Calculated properties

When orthorhombic CuGaS2 [Pca21, #29] is calculated with r²SCAN, the net magnetization is 0.0 μ_B/atom. We ran r2SCAN+rVV10 on Ag2CdBi [Pmm2] and found that its net magnetization is 0.0 μ_B/atom. We ran r2SCAN+U+rVV10 on monoclinic V2BrClF4 [P21/m, #11] and found that its net magnetization is 0.0 μ_B/atom. We ran HSE06 on tetragonal ordered Ge0.2Si0.8C [I-4m2, #119] and found that its net magnetization is 0.0 μ_B/atom. We ran r²SCAN on monoclinic CaCeNb2O8 [C2, #5] and found that its net magnetization is 0.0 μ_B/atom. We ran r²SCAN on cubic CaSc2O4 [Fd-3m, #227] and found that its net magnetization is 0.0 μ_B/atom. When orthorhombic Ga2Se5 [P21212, #18] is calculated with r2SCAN+rVV10, the net magnetization is 0.0 μ_B/atom. When tetragonal Ga5SbTe2 [I-42m, #121] is calculated with r2SCAN+rVV10, the net magnetization is 0.0 μ_B/atom.